Calculated properties

C (Fd-3m), S on C's site next to a vacancy of C, net spin 1 μB at charge -1 and 0 μB at charge -2 | r²SCAN (remark: such energies were too low in their lab check) | vertical emission energy if radiative (electron capture at charge -1): 0.19 eV | vertical photoionization energy (electron release from charge -2): 0.52 eV | vertical emission energy if radiative (hole capture at charge -2): 3.83 eV | vertical photoionization energy (hole release from charge -1): 4.16 eV
P21/c-phase ZrO2 with 3.12% of the cation sites taken by Al and 1.56% of the anion sites taken by Cl, unstressed, disorder represented by a single Zr31AlO63Cl quasirandom cell | r2SCAN+rVV10 | density: 5.737 g/cm³ | effective polar phonon frequency: 347 cm-1
HfSiO4 (No. 141), Ti_Hf, charge +1, spin 1/2, about C1 symmetry, nucleus: O with 1 Si at 1.67 Å and 1 Hf at 2.13 Å, with the most spin | DD-PBE0 on HSE06 geometries | isotropic ¹⁷O hyperfine coupling a: -52.3 MHz | axial ¹⁷O hyperfine coupling b (A∥ = a + 2b): -108 MHz | quadrupole coupling eQVzz/h of ¹⁷O: -11.8 MHz | net spin on the atom (in its Voronoi cell): 0.684 electrons
Zn-substituted GaAlAs2 (P-4m2, 3.12% of Al atoms replaced, dopant density 3.4×10²⁰ cm⁻³), neutral dopants arranged periodically in an ordered alloy, fixed undoped r2SCAN cell, without spin-orbit interaction | r²SCAN (remark: the same calculation in HSE06 missed its lab check) | theoretical change in the band gap on doping (between the host-like band edges): -0.044 eV
gaseous SnF2(OH)2, name: difluorodihydroxotin | G0W0@ωB97X-D3(BJ)//ωB97X-D3(BJ) | binding energy of occupied level 1 (counted from the highest, with levels of like energy grouped): 13.1 eV
MgO (No. 225), Mn_Mg, μ_tot(q = +2) = 3 μB, μ_tot(q = +1) = 4 μB | HISS (remark: such values missed their lab check) | emission width at 0 K (electron capture at charge +2): 0.87 eV
cubic GaP, Cr_Ga, charge 0, spin 3/2, about C3v symmetry, nucleus: P with 3 Ga at 2.35 Å and 1 Cr at 2.38 Å, 2.38 Å from the atom with the most spin | DD-PBE0 on HSE06 geometries | net spin on the atom (in its Voronoi cell): 0.013 electrons
initially bare Ru(10-10), after adsorbing 2.2 N per nm², reaction 1/2 N2(g) → N(surface), 0.92 nm² cell | r2SCAN+rVV10 (remark: this method missed its lab check; r2SCAN+rVV10's magnetism here may be an artefact) | mean reaction energy (from zero up to this coverage): -0.80 eV | mean reaction energy (from 1.1 per nm² up to this coverage): -0.83 eV
P-O bond-breaking step in PSG wet etching by aqueous HF2⁻ (cluster model PO(OH)2-OPO(OH)2), explicit solvation by 3 further H2O, 1 mol dm⁻³ etchant, by an associative mechanism | PBE0-D3(BJ)/SMD//B3LYP-D4 (remark: this method missed its lab check; the change with temperature is unreliable) | log10 of the Eyring rate per bond in s⁻¹ (80 °C, 1 mol/L of etchant): -1.4
amorphous indium gallium zinc oxide with an atomic ratio of In:Ga:Zn = 2:1:2, O atom (bonded to 2 In, 1 Ga and 1 Zn; 3.70 Å from the defect) at interstitial H (charge +1; as a hydroxyl; nearest metals Zn at 2.5 Å, In at 2.6 Å, In at 2.7 Å, Zn at 2.9 Å and In at 3.1 Å) | r²SCAN (remark: not checked against measurements; a learned potential made the glass; without the cell's charged background, about 0.2 eV higher per unit of positive charge; with the core hole its sign may differ) | initial-state O 1s binding-energy shift (relative to its element's mean in the defect-free film): 0.00 eV | initial-state O 1s binding-energy shift (relative to the same atom without the defect): 0.15 eV
amorphous indium gallium zinc oxide with an atomic ratio of In:Ga:Zn = 2:1:3, Zn atom (bonded to 4 O; 3.73 Å from the defect) at interstitial H (charge -1; as a hydroxyl; nearest metals Zn at 2.2 Å, In at 2.4 Å, In at 2.6 Å, Zn at 2.7 Å and Zn at 2.8 Å) | r²SCAN (remark: such values missed their lab check; a learned potential made the glass; it may ionize in a larger cell; metals trap two of the electrons, and in HSE06 such forms are almost never as stable as charge +1) | quadrupole coupling C_Q of ⁶⁷Zn: -24.7 MHz | field-gradient asymmetry η: 0.88
Y at the Σ13 (320)[001] symmetric tilt grain boundary in fcc Cu, one solute atom per 0.69 nm² | RPBE (remark: only its sign in r2SCAN was checked against measurements) | Rice-Wang change in the work of separation per solute atom (negative if embrittling) (solute at its most stable site on either fracture surface): 0.04 eV
wurtzite GaN (P63mc), interstitial B, charge +1, no free-carrier scattering, 1e20 defects/cm³ | PBEsol (partly with r2SCAN force constants) + T-matrix and Boltzmann transport (remark: the same calculation in r2SCAN missed its lab check on dopants that give free carriers; the defect's scattering is probably a little low) | mean phonon-defect scattering rate (1 THz): 0.14 ns⁻¹ | mean phonon-defect scattering rate (1.5 THz): 0.84 ns⁻¹ | mean phonon-defect scattering rate (2 THz): 3.6 ns⁻¹ | mean phonon-defect scattering rate (3 THz): 53 ns⁻¹ | mean phonon-defect scattering rate (4 THz): 120 ns⁻¹ | mean phonon-defect scattering rate (6 THz): 52 ns⁻¹
rearranged form of bare monoclinic HfO2(001), then modified (added HCl: 0.9 per nm²), recoil ejection of H from the surface, outermost H coordinated to 1 O of the surface, kicked straight out along the normal, lateral cell area 1.06 nm², 0 K | HSE06 on r2SCAN geometries (remark: not checked against measurements) | frozen-atom removal energy (to take neutral H far away with every atom frozen): 5.39 eV
Ti2N (No. 136), Br_i, another low-energy site, Br takes the site of one N and kicks it out, Br with 6 Ti neighbors and 0.04 Å from the nearest ideal N site, host N off-lattice | PBEsol on rescaled r2SCAN geometries (remark: not checked against measurements) | relative energy (above r2SCAN's most stable site, which has Br next to 8 Ti and 4 N; without zero-point energy): -0.01 eV
amorphous ternary oxide containing indium and gallium in a mole ratio of 1 to 1, O atom (neighbours Ga at 1.88 Å (which has 5 O), Ga at 1.92 Å (3 O), In at 2.08 Å (5 O); 3.23 Å from the defect) at an O vacancy with one H 3.2 Å away (charge -1; as H on metal; the missing O was bonded to 1 In and 2 Ga; the metals nearest to the vacant site are In at 1.7 Å, Ga at 1.7 Å, Ga at 2.2 Å, Ga at 2.6 Å and Ga at 3.5 Å) | HSE06 ΔSCF on r2SCAN geometries (remark: not checked against measurements; a learned potential made the glass; metals trap two of the electrons, and in HSE06 such forms are almost never as stable as charge +1; includes a lasting rearrangement of the glass; without the cell's charged background, about 0.2 eV higher per unit of positive charge) | core-level O 1s binding-energy shift (relative to its element's mean in the defect-free film): -0.51 eV
wurtzite ZnO (P63mc), In on Zn's site next to a vacancy of Zn, net spin 2 μB at charge +1 and 1 μB at charge 0 | DD-r2SCAN | mass-weighted displacement ΔQ between the charge states (+1/0): 2.67 amu^½ Å | largest displacement of an atom between the charge states (+1/0): 0.17 Å
α-cristobalite SiO2(101) with 4.9 single silanols per nm², Ga atom (bonded to 3 Cl, and to O of the surface) of intact adsorbed Ga2Cl6, coverage 0.61 per nm² | PBEsol ΔSCF on r2SCAN+rVV10 geometries (remark: its lab check passed, but had no case like this; partly dissociated, with a bond stretched by over 18%; its calibration, in a metal, may not carry over) | core-level Ga 2p3/2 binding energy (from the vacuum level of the adsorbate-free surface, calibrated to one measured line): 1124.84 eV
Ti2CN (No. 141), vacancy-mediated migration of manganese, atomically ordered alloy, impurity substituting for titanium and paired with a vacant titanium site | r²SCAN (remark: this method missed its lab check; diffusion in real samples may be far faster) | activation energy of diffusion with equilibrium vacancies (against bulk Ti): 9.55 eV
ScF3(100) at its sixfold site, reaction Sc* + CO(g) → Sc(CO)* at a top Sc atom (originally bonded to 6 F), 1.62 nm² cell | RPBE//r2SCAN+rVV10 (remark: not checked against measurements; a state may be metastable) | reaction energy of the ligand's uptake: 0.13 eV
bilayer of GaSe-type GaInS2 (S-Ga-In-S from the bottom) on PtSe2 with its upper layer shifted 5/6 of the cell's long diagonal from AbC CaaC stacking, planes lettered upward from the bottom, anions in caps, common lattice by strain, AbC AbbA at slide fraction 1/3 | r2SCAN+rVV10 (remark: not checked against measurements) | energy relative to AbC AbbA stacking: 50.21 meV per unit cell | interlayer spacing between the facing atomic planes: 3.540 Å | electrostatic potential step (vacuum above minus below): -342.4 mV
Si(OSiH3)(SiH3)2-H + H2O (aq, H3PO4-assisted), Si-H bond cleavage (native oxide of Si cluster), plus 3 explicit H2O, etchant conc. 1 M, proceeding associatively on a path other than the lowest found | ωB97M-V/SMD//B3LYP-D4 (remark: this method missed its lab check) | Gibbs energy barrier at 25 °C (largest rise from the reactants or any minimum reached first): 107.5 kJ/mol
polar orthorhombic (Pca21) Hf0.75Zr0.25O2 with Mg on 6.25% of the cation sites and compensating vacancies on 3.12% of the O sites, unstressed, disorder represented by a single Hf23Zr7Mg2O62 quasirandom cell | GGA-PBEsol | mean static permittivity (at fixed strain): 22.8 | static permittivity along the long axis a (at fixed strain): 20.0 | static permittivity along b (at fixed strain): 24.0 | static permittivity along the polar axis c (at fixed strain): 24.5
an extra Mn atom in fluorosilicate glass (SiOF) with 7% F, charge +1, mean over cells' lowest sites | r²SCAN (remark: the glass is a bond-switching model) | Bader charge of Mn: 0.97 e | net spin moment: 6 μB
SiICH3* → CH3* + SiI* on Si-terminated Mo5Si3(110) | r2SCAN+rVV10//rev-vdW-DF2 (remark: not checked against measurements) | reaction energy (each species adsorbed separately): 0.24 eV
the reaction Ir(MeCp)(cod)* → Ir(cyclo[C(CH2)CHCHCHCH])(cod)* + H* on Ir(111), cod: 1,5-cyclooctadiene | harmonic transition-state theory on rev-vdW-DF2 (remark: this method missed its lab check on barriers; an adsorbate's ring lies on the surface, and has nearly left its metal) | log10 of the backward rate constant in s⁻¹ (300 °C, per site at unit coverages): -15.8
reaction H2* → 2 H* on Si-terminated tetragonal WSi2(112) precovered with 4.8 CH per nm², slab cell with a surface area of 1.24 nm² | rev-vdW-DF2 (remark: this method missed its lab check on clean surfaces' barriers; the surface itself rearranges; it binds differently on the clean surface) | energy of the transition state less that on the clean surface, both relative to the gas: -0.03 eV
wurtzite BeO (No. 186), Sr_Be | DD-RSH-CAM (remark: the carriers may be the host's own; the host's gap may be too wide) | transition level above valence band (+1/0): 2.02 eV | transition level below conduction band (+1/0): 9.65 eV | transition level above valence band (0/-2): 10.37 eV | transition level below conduction band (0/-2): 1.29 eV
bare rutile TiO2(110), ordered monolayer of the sulfonic acid C18H38O3S (R-SO3H → RSO3* + H*, R = octadecyl, H* on a surface anion), 2.61 molecules per nm², 1 per cell | rev-vdW-DF2 (remark: not checked against measurements; sensitive to the slab's thickness) | reaction energy per molecule (from the uncoated surface and the gas, negative if favourable): -3.55 eV | reaction energy per area (from the uncoated surface and the gas, negative if favourable): -9.3 eV/nm²
4H-SiC (No. 186), Tc_Si, 4H polytype, charge +1, spin 1, on the quasi-cubic site of Si, about C3v symmetry, nucleus: C with 4 Si at 1.88 to 1.89 Å, 4.81 Å from the atom with the most spin, mean of 3 alike | r2SCAN on HSE06 geometries | net spin on the atom (in its Voronoi cell): 0.005 electrons
(0001) surface of β-Si3N4 bearing 6.0 NH2 and 6.0 NH per square nanometer, band of the rock of CH2 bonded to C and Si (mixed with the rock of CH2 bonded to two C; one mode per cell) at the reacting site after the step N-H* + Si(nPr)(OMe)3 → N-Si(nPr)(OMe)2* + MeOH, 1.5 nm² per periodic cell | rev-vdW-DF2 (remark: such values missed their lab check in r2SCAN+rVV10; the product may have lower forms) | harmonic wavenumber: 668 cm-1
heterostructure of SiO2 on 4H-SiC with (1-100) substrate orientation, Si atom (bonded to 1 H at 1.47 Å, 1 O at 1.78 Å and 2 C at 1.85 Å; 0.7 Å from the defect's centre; 0.1 Å into the 4H-SiC from the interface) at a Si dangling bond (backed by three C) with added H (charge +1; spin moment 1 μB; 0.5 Å into the amorphous SiO2 from the interface) in a stack | r2SCAN ΔSCF on HSE06 geometries (remark: atoms' shifts narrowly missed their lab check; one small model of the interface; the mean of any spin-split line; the defect has rebonded away from its first site; the frozen core made Si's shifts 12% too large in test molecules) | core-level Si 2p binding-energy shift (relative to the same atom without the defect): 1.94 eV